Computed values

At the LDA level, Sn2Ca4N (I4_1/amd, tetragonal) (remark: doubtful: it includes the strain energy of another functional's geometry) shows a heat of formation of -1.0 eV per atom.
According to PBEsol, a neutral In vacancy (site 1 of 4) in a sheet of In2GaTeSe2 (36-atom cell) (remark: doubtful) has a work function of 5.3 eV.
According to AM05, a (010)-oriented surface of Au2NiLa2 (C2/m, monoclinic) (4.0 Å thin film) has a density of states N(E) averaged over approximately EF ± 0.2 eV of 0.729 states/eV per atom.
At the PBEsol level, a (100)-oriented surface of Al4Nb2La (I4/mmm, tetragonal) (14.0 Å thin film) shows a density of states N(E) averaged over approximately EF ± 0.2 eV of 0.714 states/eV per atom.